1. bare Ru(0001), dichlorobis(cyclopentadienyl)hafnium adsorbed on a full inhibitor layer of aniline (bound by aniline → C6H6N* + ½ H2; 1.9 per nm²), 1.57 nm² cell: r2SCAN+rVV10 shortest distance from the molecule's Cl to the surface's Ru 2.76 angstrom, vertical distance of the precursor's Hf above the undisturbed layer's highest heavy atom 2.7 angstrom, q_Bader of the adsorbed molecule -0.05 e
2. gas-phase DEA channel NbF5(C2H4) + e⁻ → NbF5⁻ + C2H4: ωB97M-V//ωB97X-D3(BJ) (remark: not checked against measurements) thermochemical threshold Eth(0 K) -1.59 eV
3. S on O's site near the interface of amorphous Al2O3 on monolayer MoS2, 1.0 Å into the amorphous Al2O3 from interface 1, at a site bonded to 3 Al: TASK (remark: one site in one model; a metastable level in HSE06; includes a wider rearrangement of the stack; not converged with the cell's size; the same calculation in HSE06 missed its lab check) defect level (+2/+1) above the valence band edge of monolayer MoS2 0.42 eV, defect level (+1/0) above the valence band edge of monolayer MoS2 0.07 eV
4. missing O atom with 2 F atoms added, near the boundary of amorphous HfO2 on amorphous InGaZn4O7, 0.2 Å into the amorphous HfO2 from interface 1: HISS (remark: one site in one model; the defect moves or rebonds away from this site; a lower structure may be missing; not checked against measurements) E_bind(2 F) referenced to free atoms, positive for binding, at EF = EV of a-InGaZn4O7 1.48 eV, binding energy against dissociation into 2 free F atoms (positive = bound), at EF = EV + Eg/2 of amorphous InGaZn4O7 4.87 eV, Eb relative to 2 free F atoms (positive if bound), EF at the CBM of a-InGaZn4O7 8.27 eV
5. β-Si3N4(0001) surface terminated with 6.0 OH nm⁻² and 6.0 NH nm⁻², (dimethylamino)trimethylsilane adsorbed, 1.50 nm² cell, gas at 10 Pa: transition-state theory on optB88-vdW//r2SCAN+rVV10 (remark: not checked against measurements; the slab has a lower form) common logarithm of the fraction of sites occupied by the intact molecule at equilibrium at 250 °C, disregarding reactions -3.5
6. reaction WOCl4(g) + 4 SiH3CH3(g) → WSi2(s) + 2 SiCl2(g) + CO(g) + 15/2 H2(g) + 3 CH3(g): r2SCAN+rVV10//rev-vdW-DF2 (remark: this method missed its lab check, putting depositions too far uphill) ΔE_rxn (electronic) 9.10 eV, reaction free energy ΔG(T = 200 °C, pi = 1 bar for each gas) 3.02 eV, reaction free energy ΔG(T = 300 °C, pi = 1 bar for each gas) 1.95 eV, reaction free energy ΔG(T = 400 °C, pi = 1 bar for each gas) 0.87 eV
7. a-InGaZnO4 model prepared by cooling at 3 K/ps, O atom (bonded to 2 In, 1 Ga and 1 Zn; 3.77 Å from the defect) at an O vacancy holding one H (charge +1; as H on metal; the missing O was bonded to 1 In, 1 Ga and 2 Zn; nearest metals Zn at 1.7 Å, Zn at 1.8 Å, Ga at 2.1 Å, In at 3.0 Å and Zn at 3.2 Å): r2SCAN (remark: not checked against measurements; a learned potential made the glass; includes a lasting rearrangement of the glass; without the cell's charged background, about 0.2 eV higher per unit of positive charge; with the core hole its sign may differ) O 1s XPS binding energy shift (initial-state approximation) referenced to the mean of all O sites in the defect-free film 0.74 eV, initial-state contribution to the O 1s binding energy shift, referenced to the same atom with no defect present 0.38 eV
8. Y-substituted polar orthorhombic HfO2 with Y on 6.25% of cation sites, having compensating vacancies on 1.56% and uncompensated vacancies on 3.12% of its O sites, stress-free, one quasi-random Hf30Y2O61 cell: LDA (remark: not checked against measurements; an electronic state is unsure) BH 220 GPa, Hill shear modulus, GH 107 GPa
9. o-Hf0.5Zr0.5O2(100)/a-SiO2 heterostructure, O atom (bonded to 2 Hf at 2.09 to 2.10 Å and 1 Zr at 2.21 Å; 2.5 Å from the defect's centre; 5.5 Å into the orthorhombic Hf0.5Zr0.5O2 from the interface) at an O vacancy (charge +2; 3.0 Å into the orthorhombic Hf0.5Zr0.5O2 from the interface) in a stack: r2SCAN ΔSCF on HSE06 geometries (remark: atoms' shifts narrowly missed their lab check; one small model of the interface; the alloy is an ordered stand-in) change in the same atom's O 1s binding energy on introducing the defect 0.57 eV
10. amorphous SiO2 of ordinary density, built by bond switching, one CO molecule, at one cell's lowest site, centred 3.03 Å from the nearest atom of the undisturbed glass, closest contact O to O 2.96 Å: PBE0-D3(BJ) on r2SCAN+rVV10 geometries (remark: not checked against measurements; the glass is a bond-switching model) solution energy (relative to the free gas, negative if bound) -0.29 eV
11. Si(001)-2x1:H containing one Ge atom in the subsurface position right below the reaction site, reaction SiH2(g) + H* → SiH3* (insertion in a surface bond) at a surface Si atom, 2.36 nm² cell: r2SCAN+rVV10 d(Si-Si) of the new bond, product 2.33 angstrom, d(Si-H) of the new bond, product 1.49 angstrom
12. H2O2* → 2 OH* step on Rh(111) bearing an adlayer of 6.0 CH3C/nm², 1.01 nm² cell: rev-vdW-DF2 O···O distance in the TS, breaking bond 1.67 angstrom, absolute value of the transition-state imaginary frequency, frozen slab 346 cm⁻¹, Q_ads^TS (Bader, net) -0.25 e, ZPE correction to the forward barrier -0.04 eV